{"compound": "Cd1 S5 Se1 Zn5", "space_group": "#8", "system": "As_S (site 1 of 5), site fraction 1/15", "method": "B3LYP", "theoretical largest energy gap near the Fermi level [eV]": 1.521, "theoretical energy of the lowest unoccupied state relative to the highest occupied state [eV]": 0.000}
{"compound": "Hf2 N2 Se1", "space_group": "#194", "system": "Si_N, site fraction 1/16", "method": "PBE0-1/3", "remark": "doubtful", "theoretical largest energy gap near the Fermi level [eV]": 1.619, "theoretical energy of the lowest unoccupied state relative to the highest occupied state [eV]": 1.619}